DFT results

(101) surface of α-cristobalite SiO2 with 4.9 Q³ silanols/nm², band of the Si-O stretch of OH bonded to Hf and Si (one mode per cell) at the reacting site before the step O-HfCl3* + H2S → O-HfCl2(SH)* + HCl (earlier: HfCl4 binds at O-H and loses Cl as HCl), 1.6 nm² cell
functional: rev-vdW-DF2
remark: such values missed their lab check in r2SCAN+rVV10; less sure, as it couples to atoms that were held
harmonic normal-mode frequency: 800 cm^-1

gaseous VCp(OH)⁻, anion of: (cyclopentadienyl)(hydroxo)vanadium
functional: ωB97M-V//ωB97X-D3(BJ)
remark: the ion is at best metastable
GS spin multiplicity: 5

shorted capacitor of tetragonal (P42/nmc) ZrO2 (100) between O-ended IrO2(100) electrodes, 8 cation planes thick, clamped to the polar phase's lattice, pseudocubic indices, fourfold axis in the plane along the polar phase's long axis, rutile IrO2 strained to fit the film, single domain
functional: RPBE on r2SCAN+rVV10 geometries
remark: not checked against measurements
magnitude of the out-of-plane electric field in the film: 0.0 MV/cm

antipolar Pbca-Hf0.5Zr0.5O2 with 12.5% of the host cations replaced by lanthanum and 6.25% by molybdenum, stress-free, one quasi-random Hf13Zr13La4Mo2O64 cell
functional: DFT-r2SCAN
remark: not checked against measurements
energy relative to the polar orthorhombic Pca2_1 phase: 11.1 meV per formula unit

beta-gallium(III) oxide, pair made of iron substituting for gallium and zinc substituting for gallium (Fe_Ga–Zn_Ga), charge +2, spin 3, on the Ga site with 4 O at a mean 1.84 Å and the Ga site with 6 O at a mean 2.00 Å, about C1 symmetry, nucleus: O with 3 Ga at 1.87 to 2.04 Å, 5.77 Å from the atom with the most spin
functional: DD-PBE0 on HSE06 geometries
remark: the ground state is unsure
Fermi contact hyperfine coupling a_iso of ¹⁷O: -11.0 MHz
electron–nuclear dipolar coupling constant T for ¹⁷O (A∥ = A_iso + 2T): -8.09 MHz
integrated spin magnetization in the atom's Voronoi volume: 0.287 electrons

Sr-site-substituted SrTiO3 in the perovskite structure (4 Ba per 8 f.u.), one quasi-random cell, (111) film at -2% biaxial strain, space group C2/c
functional: DFT (LDA)
remark: not checked against measurements; for one orientation of the dopants; its symmetry isn't settled
E(strained) − E(stress-free): 57.6 meV per formula unit
⟨σ_∥⟩ (tension positive): -8.2 GPa

near-interface Ge dangling bond with three Ge back-bonds at GeO2/Ge(001) in model 2, 2.3 Å into the Ge from interface 1, total charge 0, reaction: Ge• + H2 → Ge-H + H
functional: DFT-r2SCAN
remark: one path at one site in one model; not checked against measurements
total-energy change from separated reactants to separated products: 1.52 eV

alpha-germanium, iridium at a substitutional site (Ir_Ge), neutral, 1 unpaired electron, 1e20 defects/cm³
functional: HSE06 (partly with r2SCAN force constants) + T-matrix and Boltzmann transport
remark: the same calculation in r2SCAN missed its lab check; leaves out scattering by the defect's spin or reorientation; from a small supercell, whose images affect the defect strongly
phonon thermal conductivity at 300 K with the defect's mass mismatch but unchanged force constants: 43.8 W/(m·K)
lattice thermal conductivity κ_L at 300 K including only the force-constant perturbation of the defect: 34.3 W/(m·K)

alpha-aluminum oxide, pair made of hafnium substituting for aluminum and zinc substituting for aluminum (Hf_Al–Zn_Al), charge -1, spin 1/2, about C1 symmetry, nucleus: Al with 6 O at 1.85 to 2.00 Å, 3.52 Å from the atom with the most spin
functional: PBEsol on HSE06 geometries
remark: the isotropic part lacks core polarization
a_iso(²⁷Al): 11.0 MHz
axial part b of the aluminum-27 hyperfine interaction (A∥ = A_iso + 2b): 1.32 MHz

interstitial O at the coherent interface of C54 TiSi2(001) with O-terminated α-quartz SiO2(0001), one solute atom per 0.59 nm², matched at 1:1 surface cells, rotated by 0.1°, SiO2 strained by -2.9% and -3.4%, with a the shortest axis and c the longest
functional: DFT-PBEsol
remark: the same calculation in r2SCAN missed its lab check; an idealized interface, with no sites tried inside the SiO2; the fracture surfaces are metastable; the conductor would break within itself first; the bare oxygen-rich face may have a lower form
Rice-Wang change in work of separation per solute atom, solute on the TiSi2 fracture surface (negative if embrittling): -1.47 eV

adatom of Cl on free-standing monolayer ZrNCl (β)
functional: r2SCAN+rVV10 + SOC
remark: such values missed their lab check
(0/−1) charge transition level above the VBM: 1.88 eV
(0/−1) charge transition level below the CBM: 0.31 eV
charge-state transition energy E(0/-1) on the absolute vacuum scale: -5.06 eV

zb-GaN:Sr,Hf with Sr on 8.33% and Hf on 8.33% of cation sites, stress-free, one quasi-random Ga40Sr4Hf4N48 cell
functional: DFT-PBEsol
remark: not checked against measurements
a lattice parameter: 4.610 Å

Nb4N3 (I4/mmm), dissolved Ga, rich limits set by the pure elements or spontaneous vacancies, ignoring other compounds
functional: optB86b-vdW on r2SCAN geometries
remark: not checked against measurements
activation energy for interstitial diffusion at equilibrium under Nb-rich conditions, referenced to the most stable site: 4.58 eV
activation energy for interstitial diffusion at equilibrium under N-rich conditions, referenced to the most stable site: 6.59 eV

a Si dangling bond (backed by three O) near the interface of SiO2 on Si(110), 4.3 Å into the amorphous SiO2 from interface 2, total charge 0, reaction: Si• + NH3 → Si-NH2 + H
functional: HSE06 + transition-state theory with a kT/h prefactor
remark: one path at one site in one model; the bonds that change differ from those named; an end point may not be fully relaxed; not checked against measurements
log10 of the ZPE-corrected reverse rate constant in s⁻¹ at 125 °C: 7.8
log10 of the ZPE-corrected reverse rate constant in s⁻¹ at 400 °C: 10.1

rock salt magnesia, boron substituting for magnesium (B_Mg), net spin 1 μB at charge 0 and 0 μB at charge -1
functional: DFT-r2SCAN
remark: one vibration describes it poorly; from an extrapolated curve; such values missed their lab check
mean number of phonons emitted (Huang–Rhys factor) on relaxing in charge state -1 from the charge 0 geometry: 29

fluorinated m-ZrO2(-111) with 18.0 F/nm², reaction Zr(C2H5)2* + F* + C2H6(g) → Zr(C2H5)3* + HF(g) at a top Zr atom (originally bonded to 6 F; already out on the surface, 6.4 Å from its lattice site), in a rebuilt form of the surface, 1.33 nm² cell
functional: RPBE//r2SCAN+rVV10
remark: not checked against measurements; the last uptake includes an O atom's return to its site; the surface has many rebuilt forms, and lower ones may exist; the surface is metastable, as it has a lower form
ΔE_rxn for the ligand-uptake step: 2.07 eV

amorphous InGaO_x (In/Ga = 1/2), O atom (bonded to 1 In and 2 Ga at 1.87 to 2.15 Å), defect-free, quenched sample 5
functional: LAK on r2SCAN geometries
remark: such values missed their lab check; a learned potential made the glass
C_Q (e²qQ/h) of ¹⁷O: 5.30 MHz

Si(111), with one OH on each top Si atom, ordered monolayer of the silanetriol C18H40O3Si (O-H* + R-Si(OH)3 → O-Si(OH)2R* + H2O, R = octadecyl), 3.91 molecules per nm², 2 per cell
functional: BEEF-vdW on rev-vdW-DF2 geometries
remark: not checked against measurements; the silanes aren't cross-linked
grafting energy per molecule from the vapour onto the ungrafted surface (favourable when negative): -1.59 eV

clean (001) surface of Si0.75Ge0.25, 2×1-reconstructed, band of the antisymmetric Si-H stretch of SiH3 bonded to Si (one mode per cell) at the reacting site after the step SiH4(g) → SiH3* + H* (at the two atoms of one dimer (bare Si and bare Si)), 2.4 nm² cell
functional: DFT-PBEsol
remark: not checked against measurements; the product may have lower forms
surface-normal component of the infrared intensity per cell: 0.6 km/mol

wurtzite GaN (P63mc), interstitial Ta, net spin 1 μB at charge +2 and 0 μB at charge +1, in a metastable form at charge +1
functional: DD-r2SCAN
remark: the same atoms are lower as another defect; a lower electronic state was found
(+2/+1) charge transition level above the VBM: 3.44 eV
(+2/+1) charge transition level below the CBM: 0.25 eV

tetragonal (P42/nmc) phase of HfO2 doped with Lu on 6.25% of cation sites, with 1.56% of the O sites vacant for charge compensation, clamped to the polar phase's (001) plane at -2% biaxial strain, in its own lowest orientation, one quasi-random Hf30Lu2O63 cell
functional: DFT (LDA)
remark: not checked against measurements
mean optical dielectric constant: 5.18

amorphous ZrO2 film with TiN(001) top and bottom electrodes and 5.2 × 10¹⁴ cm⁻² of extra oxygen, Zr atom (bonded to 5 O at 2.08 to 2.18 Å, 1 F at 2.24 Å and 1 N at 2.73 Å; bonded to the added F; 2.7 Å into the amorphous ZrO2 from the electrode's outer plane) at F on O's site (1.9 Å into the amorphous ZrO2 from the electrode's outer plane) in a stack
functional: DFT-r2SCAN
remark: one small model of the interface
Bader partial charge q of zirconium (ground state): 2.68 e
number of electrons gained by the core-ionized atom in bands within ~1 eV of E_F: 0.47

amorphous GaZnO_x (Ga/Zn = 5/1), O atom (bonded to 3 Ga; 2.60 Å from the defect) at interstitial H (charge +1; as a hydroxyl; nearest metals Ga at 2.3 Å, Ga at 2.3 Å, Ga at 2.5 Å, Ga at 3.3 Å and Ga at 3.3 Å)
functional: DFT-r2SCAN
remark: not checked against measurements; a learned potential made the glass; without the cell's charged background, about 0.2 eV higher per unit of positive charge; with the core hole its sign may differ
initial-state O 1s core-level binding energy shift relative to the O average in the defect-free film: 0.22 eV
change in the atom's initial-state O 1s binding energy on introducing the defect: -0.05 eV

beta-Si3N4 (P63/m), Ti on Si's site next to interstitial H, net spin 1 μB at charge 0 and 0 μB at charge -1, in a metastable form at charge -1
functional: HISS
remark: a lower electronic state was found
ΔQ in the one-dimensional configuration coordinate diagram (0/-1): 1.80 amu^½ Å
largest single-atom relaxation between charge states 0 and -1: 0.21 Å

platinum (No. 225), close-packed B-type step (triangular microfacet) on the (111) surface, unreconstructed, one layer high, from the vicinal (221) surface with terraces 8.0 Å wide
functional: r2SCAN+rVV10 on rescaled PBEsol geometries
remark: this method missed its lab check
E_step per period along the step: 332 meV
step formation energy β per unit length: 119.3 meV/Å

ordered Mg0.5Zn0.5O (No. 26), ruthenium substituting for magnesium (Ru_Mg), an ordered alloy
functional: DFT-r2SCAN
Q_Bader(Ru), q = +3: 1.94 e
Q_Bader(Ru), q = +2: 1.66 e
Q_Bader(Ru), q = +1: 1.52 e
Q_Bader(Ru), q = 0: 1.09 e

non-crystalline Si2N2O with functional groups at areal densities of 1.7 nm⁻² (NH2), 3.4 nm⁻² (OH) and 3.4 nm⁻² (NH), etch step (*NH)2(*O)Si(OH) + H2O(g) → (*NH)2Si(OH)2 + *OH (H2O breaking the Si-O back bond), at the Si that starts bonded to O at 1.62, O at 1.66, N at 1.70 and N at 1.73 Å, whose 1.66 Å bond breaks, 1.18 nm² cell
functional: HSE06-D3(BJ)//r2SCAN+rVV10
remark: one patch of a glass that a learned potential made; one site of one small amorphous model; the surface is metastable, as it has a lower form
calculated HOMO–LUMO gap of the thin slab before the step, including surface states: 5.19 eV
highest occupied level of the slab relative to the vacuum level before reaction: -6.25 eV
vacuum-referenced lowest unoccupied eigenvalue of the slab prior to the step: -1.06 eV
calculated thin-slab band gap including surface states at the transition state: 5.07 eV

Bi-substituted In2O3 (Ia-3, 6.25% of the In sublattice, dopant concentration 1.9×10²¹ cm⁻³), periodic array of neutral dopants, site beside 6 O, at the undoped r2SCAN lattice, site symmetry -3, no spin-orbit coupling
functional: LAK on r2SCAN geometries
remark: not checked against measurements; another form is close in energy, and other methods may prefer it
calculated mean in-gap impurity-band position ⟨E_IB⟩ − E_VBM: 1.02 eV
calculated lower edge of the in-gap impurity band relative to the VBM: 0.59 eV
calculated upper edge of the dopant-induced band in the gap with respect to the valence-band maximum: 1.11 eV
occupancy of the in-gap impurity band: 100 %
Bi contribution to the impurity band in the band gap: 24 %
contribution of the atoms neighboring Bi to the in-gap impurity band: 60 %

pristine (0001) facet of Re, ordered monolayer of the thiol C6H6S (R-SH → RS* + ½ H2, R = phenyl), 4.36 molecules per nm², 2 per cell
functional: optB88-vdW on rev-vdW-DF2 geometries
remark: this kind of calculation missed its lab check; such changes were mostly too negative; noisy by about 0.05 eV
work function shift ΔΦ on coating: -1.65 eV

TiSi2O6 with an amorphous structure, one He atom, at one cell's bottleneck, in a ring of 3 Ti, 3 Si and 6 O atoms, centred 2.26 Å from the nearest atom of the undisturbed glass, closest contact He to O 2.40 Å, at the transition state
functional: r2SCAN+rVV10
remark: a learned potential made the glass
harmonic vibrational frequency of the guest's highest mode with the glass atoms frozen: 410 cm^-1
2nd highest harmonic frequency from the guest-only partial Hessian: 370 cm^-1

amorphous oxide with a metal composition of In:Ga:Zn = 1:3:2, Ga atom (bonded to 4 O; 3.29 Å from the defect) at interstitial H (charge -1; as H on metal; nearest metals Ga at 1.6 Å, Zn at 1.8 Å, Ga at 3.1 Å, In at 3.2 Å and Ga at 3.3 Å)
functional: LAK on r2SCAN geometries
remark: such values missed their lab check; a learned potential made the glass; usually not the lowest form at this charge
gallium-71 quadrupolar coupling C_Q: 12.6 MHz

3C-silicon carbide, manganese interstitial (Mn_i), charge +2, 5 unpaired electrons, no free-carrier scattering, 1e20 defects/cm³
functional: HSE06 (partly with r2SCAN force constants) + T-matrix and Boltzmann transport
remark: the same calculation in r2SCAN missed its lab check on dopants that give free carriers; the defect's scattering is probably a little low; leaves out scattering by the defect's spin or reorientation; may not be converged in the phonon mesh
phononic thermal conductivity k_ph at 200 K: 330 W/(m·K)
phononic thermal conductivity k_ph at 400 K: 178 W/(m·K)
phononic thermal conductivity k_ph at 600 K: 128 W/(m·K)